Simulation summary

compound & system & functional & remark & result \\
\hline
In–P oxidation by H2O2(aq) in InP modeled as the In(OH)2(H2O)-PH2 cluster & 1 extra explicit H2O, 1 M etchant, multistep oxidation & ωB97M-V/SMD//B3LYP-D4 & this method missed its lab check; includes the metal's uptake of water; the metal may hold too few waters & relative Gibbs energy of the pre-reactive complex (25 °C, separated reactants as zero) -0.2 kJ mol⁻¹; ΔG_rel of the first intermediate vs. separated reactants, oxidant dissociated, bond still intact, metal without any new group except water, 25 °C -307.3 kJ mol⁻¹; Gibbs free energy of TS2 (In–O bond formation) relative to the separated reactants at 25 °C -301.0 kJ mol⁻¹; Gibbs energy of the second intermediate relative to the separated reactants (with the bond whole and a new group other than water on the metal after the oxidant has split, 25 °C) -310.5 kJ/mol; Gibbs energy of the third intermediate relative to the separated reactants (with the bond whole and a new group other than water on the metal after the oxidant has split, 25 °C) -289.8 kJ/mol; G_rel of the 4th TS (In–P bond-breaking step, 25 °C, separated reactants as reference) -279.3 kJ mol⁻¹ \\
F-terminated Si(111) (one F per top-layer Si atom) & Zr atom (in Cl3Zr; bonded to 3 Cl, and to 2 F of the surface) of reacted ZrCl4 (split into Cl3FZr (with F from the slab, on F) and Cl (on Si)), θ = 0.87 nm⁻² & HSE06 ΔSCF on r2SCAN+rVV10 geometries & its lab check passed, but had no case like this; an idealized termination; its calibration, in a metal, may not carry over; other products may be lower; less sure, as electrons probably drifted into a level that the hole pulls down; less sure for a transition metal in a compound & Zr 3d5/2 BE (vs. E_vac of the adsorbate-free surface, one-point calibration to experiment) 188.83 eV \\
Si-O bond breaking by OH⁻(aq) in SiO2 modeled as a Si(OH)3-OSiH3 cluster & plus 6 explicit H2O, etchant conc. 1 M, proceeding associatively & LC-ωPBE-D3(BJ)/SMD//B3LYP-D4 & this method missed its lab check & relative Gibbs energy of the pre-reactive complex (25 °C, separated reactants as zero) -16.9 kJ mol⁻¹; ΔG at 25 °C from the separated reactants to the first transition state (Si–O bond formation with hydrogen transfer) 43.2 kJ mol⁻¹; free energy ΔG of the reaction intermediate referenced to infinitely separated reactants (adduct, 25 °C) 7.1 kJ mol⁻¹; ΔG‡(TS2) with respect to the separated reactants for Si–O bond scission at 25 °C 31.5 kJ mol⁻¹; Gibbs free energy change from the separated reactants to the product complex at 25 °C -13.8 kJ mol⁻¹ \\
baddeleyite-type hafnium oxide & N_{i}–Zr_{Hf}, in the q = +3 charge state & r²SCAN & - & Q_O (Bader, single atom at r = 2.3 Å from the defect centre) -1.34 e; Q_O (Bader, single atom at r = 3.3 Å from the defect centre) -1.34 e; Q_Hf (Bader, single atom at r = 3.3 Å from the defect centre) 2.66 e; Q_O (Bader, single atom at r = 3.4 Å from the defect centre) -1.34 e; Q_Hf (Bader, single atom at r = 3.5 Å from the defect centre) 2.67 e; Q_Hf (Bader, single atom at r = 3.6 Å from the defect centre) 2.64 e \\
Sc-W co-doped Pbcn ZrO2 (12.5 cat.% Sc, 6.25 cat.% W) & zero stress, one Zr26Sc4W2O64 special quasirandom structure (SQS) & r2SCAN+rVV10 & not checked against measurements & minimum pseudocubic lattice parameter 4.985 Å; second-longest pseudocubic lattice parameter 5.176 Å; longest pseudocubic axis 5.630 Å \\
initially bare Ag(111), after adsorbing 6.9 H per nm² & removal of one surface atom as AgH(g), 0.86 nm² cell & r2SCAN+rVV10 & not checked against measurements; an upper bound & ΔE_removal at the most favorable site found, with any ligands drawn from the surface 3.39 eV \\
a-InGaZnO (In:Ga:Zn = 2:3:1) & O atom (bonded to 1 In, 2 Ga and 1 Zn; 2.72 Å from the defect) at an O vacancy (charge 0; the missing O was bonded to 3 In; nearest metals In at 1.8 Å, In at 2.0 Å, In at 2.5 Å, Zn at 3.4 Å and Ga at 3.5 Å) & HSE06 on r2SCAN geometries & such values missed their lab check; a learned potential made the glass & ¹⁷O QCC (C_Q) 2.14 MHz \\
distorted cubic TaN(100) without adsorbates & F atom (bonded to Ta of the surface; one of 2 alike) of reacted CF2 (split into C (on N and Ta) and 2 × F (on Ta)), θ = 0.65 nm⁻² & RPBE ΔSCF on r2SCAN+rVV10 geometries & its lab check passed, but had no case like this; the thin slab distorts; the surface is metastable, as it has a lower form; the slab is probably too thin, so it may be 0.4 eV off; other products may be lower & BE(F 1s) relative to the Fermi edge with single-line experimental calibration 684.23 eV \\